Computed values

Compound, System, Theory, Remark, Energy of the molecule beside the bond before it reacts (relative to the free gas and the empty glass) [eV]
"amorphous Si₃₆N₂₂C₂₈H₅₄ (SiCN:H, [H] = 39 at.%)", "reaction Si-H + HCl → Si-Cl + H2 of one molecule with one Si-H bond, at one 1.5 Å bond picked for a low product, with the attacked Si bonded to 1 H, 1 N and 2 C, and the leaving H to 1 Si", r2SCAN+rVV10, not checked against measurements; the glass is a bond-switching model, -0.38